r2SCAN run on interstitially incorporated Rh in amorphous GeSe, charge state q = +2, lowest-energy site per supercell, averaged over supercells (remark: a learned potential made the glass) finished: QTAIM charge of Rh = -0.17 e, total magnetization = 1 μ_B
r2SCAN run on TiN [Fm-3m], Rh migration by the vacancy mechanism, on N's site, paired with a vacancy of N finished: Bader charge on Rh at the saddle point = -1.19 e, transition-state rhodium magnetic moment = 0 μ_B, saddle-point relaxation volume = 19.7 Å3, shortest Rh-N interatomic distance at the saddle point = 2.15 angstrom, shortest Rh-Ti interatomic distance at the saddle point = 2.22 angstrom